Calculated properties

According to r2SCAN+rVV10, a free-standing (101) slab of polar orthorhombic (Pca21) HfO2 with 8 cation layers (polar direction c, strained +1.5% along both in-plane directions, no surface passivation) (remark: the same calculation in HSE06 missed its lab check; it may have no barrier to the lower form; only metastable; the k-mesh can miss a band edge) has an ionisation energy (from the bulk band edge, polarization's positive face) of 5.66 eV and an ionisation energy (from the bulk band edge, polarization's negative face) of 7.77 eV.